{"compound": "CoInSn", "space_group": "P4/mbm, No. 127", "system": "1 + 1 superlattice", "method": "TASK", "density of states within about 0.4 eV of the Fermi level [states/eV per atom]": 0.661}
{"compound": "La4GeSi3", "space_group": "Pmm2", "method": "HSE06", "density of states within about 0.4 eV of the Fermi level [states/eV per atom]": 0.634}
{"compound": "Ir2SnPb", "space_group": "P-6m2, No. 187", "method": "PBEsol", "density of states within about 0.4 eV of the Fermi level [states/eV per atom]": 0.501}
{"compound": "NbMoS4", "space_group": "R3m, No. 160", "system": "1 + 1 superlattice", "method": "r2SCAN+D3(BJ)", "density of states within about 0.4 eV of the Fermi level [states/eV per atom]": 0.367}
{"compound": "LiPd4In", "space_group": "F-43m, No. 216", "method": "TM", "density of states within about 0.4 eV of the Fermi level [states/eV per atom]": 0.617}
{"compound": "TaNbPd6", "space_group": "Pmm2, No. 25", "system": "1 + 1 superlattice", "method": "SOGGA", "density of states within about 0.4 eV of the Fermi level [states/eV per atom]": 0.544}
{"compound": "D022 TiAl3", "space_group": "I4/mmm, No. 139", "method": "MS0", "density of states within about 0.4 eV of the Fermi level [states/eV per atom]": 0.443}
{"compound": "Gd3GaO", "space_group": "Pm-3m, No. 221", "method": "PBEsol", "density of states within about 0.4 eV of the Fermi level [states/eV per atom]": 1.429, "spin polarisation near the Fermi level [%]": -62.85, "largest spin moment on one atom [μB]": 6.788}
{"compound": "CaPd2GeSi", "space_group": "I4mm, No. 107", "method": "HISS", "density of states within about 0.4 eV of the Fermi level [states/eV per atom]": 0.395}
{"compound": "NbMoN2", "space_group": "P63/mmc", "method": "HSE06", "density of states within about 0.4 eV of the Fermi level [states/eV per atom]": 0.208}
{"compound": "LaCuAu2", "space_group": "Cmcm, No. 63", "method": "r2SCAN", "density of states within about 0.4 eV of the Fermi level [states/eV per atom]": 0.444}
{"compound": "Au4In4BiSb", "space_group": "P-3m1, No. 164", "system": "1 + 1 superlattice", "method": "PBEsol", "density of states within about 0.4 eV of the Fermi level [states/eV per atom]": 0.406}
{"compound": "Hf2Ti2PdCu", "space_group": "Cmmm", "system": "1 + 1 superlattice", "method": "PBEsol", "density of states within about 0.4 eV of the Fermi level [states/eV per atom]": 0.704}
{"compound": "Ta3Nb3GaPt", "space_group": "R3, No. 146", "system": "1 + 1 superlattice", "method": "PBEsol", "density of states within about 0.4 eV of the Fermi level [states/eV per atom]": 1.125}
{"compound": "Ba2ZrNbO6", "space_group": "P4/mmm, No. 123", "system": "1 + 1 superlattice", "method": "PBEsol", "density of states within about 0.4 eV of the Fermi level [states/eV per atom]": 0.235}
{"compound": "La2Ir2Zn", "space_group": "Immm, No. 71", "method": "LDA", "density of states within about 0.4 eV of the Fermi level [states/eV per atom]": 0.638}